{"compound": "FeCo3", "space_group": "Pmmn", "method": "PBEsol+DMFT", "largest lasting magnetic moment of any d shell in the paramagnetic regime [μ_B]": 1.445, "instantaneous d-shell moment (maximum over sites) [μ_B]": 2.223, "quasiparticle mass renormalization": 2.146}
{"compound": "Bi1 O2 Y2", "space_group": "I4/mmm", "system": "+1.2% [100] uniaxial strain", "method": "r2SCAN", "DOS near E_F (about ±0.2 eV) [states/eV per atom]": 0.120, "strain energy per atom [meV atom⁻¹]": 0.625, "longitudinal stress in uniaxial tension (+) or compression (−) [GPa]": 0.737}
{"compound": "O4 Pt1 Sn1", "space_group": "Cmmm", "system": "-0.75% equibiaxial strain in (100)", "method": "r2SCAN", "unit cell dimension a [Å]": 6.557, "cell length b [Å]": 6.550, "cell length c [Å]": 3.174, "D_calc [g/cc]": 9.204, "average distance from each atom to its closest neighbor [Å]": 2.005, "minimum first-shell coordination distance d_min of Pt [Å]": 1.993}
{"compound": "S1 Se2 Sn4 Te1", "space_group": "P2/m", "system": "at p = 1.5 GPa", "method": "PBEsol", "V/N [Å3/atom]": 26.1}
{"compound": "Nb1 Ni1 Si3 Ti1", "space_group": "Amm2", "method": "HSE06", "theoretical band gap E_g [eV]": 0.00}
{"compound": "Pt7Co", "space_group": "I4/mmm", "method": "r²SCAN-L", "remark": "not the ground state; doubtful: it includes the strain energy of another functional's geometry", "formation energy [eV atom⁻¹]": -0.01}
{"compound": "Co2 Nb1", "space_group": "P6_3/mmc", "method": "HSE06", "DOS near E_F (about ±0.4 eV) [states/eV per atom]": 0.437, "spin polarization near the Fermi level [%]": 9.36, "maximum site-projected spin moment [μ_B]": 2.199}
{"compound": "H1 K1 O2 Si1", "space_group": "Cmcm", "method": "mBJ", "theoretical band gap E_g [eV]": 6.79}